DFT (r2SCAN) run on Pd₉Fe₂Sc (P4/mmm, No. 123) finished: magnetic polarization J = 0.58 T, Fermi-level spin polarization = -29 %
DFT (r2SCAN) run on In₂Ba₆O (P2₁/c, No. 14) finished: (ρλ)_max (worst transport axis) = 45.3 ×10⁻¹⁶ Ω m², spin polarization of the current = 2 %
r²SCAN+rVV10 run on C₃₄H₂₆Co₂N₈O₁₀ (P1̄, No. 2) finished: principal EFG component V_zz at the Co site = 2.74 ×10²¹ V/m², (V_xx − V_yy)/V_zz at the Co site = 0.54, magnitude of C_Q(Co) = 27.8 MHz, highest Co NQR frequency = 5.77 MHz
r²SCAN+rVV10 run on AlInSr₂Te₅ (Cmc2₁, No. 36) finished: magnitude of C_Q(Al) = 2.46 MHz, highest Al NQR frequency = 0.664 MHz
DFT (r2SCAN) run on In₂CaS₄ (P4₁22, No. 91) finished: band gap pressure coefficient = 69.4 meV/GPa, calculated volumetric deformation potential of the energy gap = -4.75 eV, calculated a_V (lowest direct gap) = -4.75 eV, K = 68.5 GPa
r²SCAN+rVV10 run on C₁₆H₁₃ClN₂O₃ (Cc, No. 9) finished: conduction-band density-of-states effective mass = 3.1 m_0, effective density of states at the conduction band edge at 300 K = 1.4e+20 cm⁻³, energy offset of the second conduction band from the first = 0.00 eV, effective mass of holes = 8.0 m_0, DOS effective mass m*_DOS (holes) = 11 m_0, effective valence band density of states (300 K) = 9.1e+20 cm⁻³
hybrid DFT (HSE06) run on ordered Cs₀.₅Li₀.₅YO₂ (Cmcm, No. 63) finished: calculated direct band gap = 5.14 eV, calculated band gap in the presence of spin-orbit coupling = 5.11 eV
DFT (r2SCAN) run on Ga₄Ni₂LaCa (Amm2, No. 38) finished: nearest-neighbour bond length d(Ni–Ga) = 2.45 Å, nearest-neighbour bond length d(Ca–Ni) = 2.95 Å, nearest-neighbour bond length d(La–Ni) = 2.97 Å